Computed values

rock-salt PbS(001) surface (Fm-3m), 11.7 Å slab
functional: HSE
conduction band minimum below the vacuum level: 2.95 eV
experimental value: PbS (Fm-3m): electron affinity = 4.6 eV (300 K)

Mg2Zn2S3Se(11-20) surface (P3m1), 9.9 Å slab
functional: r2SCANh
conduction band minimum below the vacuum level: 2.83 eV

NaNO2 (Imm2), (100) surface, 5.3 Å film
functional: PBE+D2
conduction band minimum below the vacuum level: 2.98 eV

CuPt-ordered GaAlAs2(11-20) surface (R3m), 6.0 Å slab
functional: PBE+D3(BJ)
conduction band minimum below the vacuum level: 4.93 eV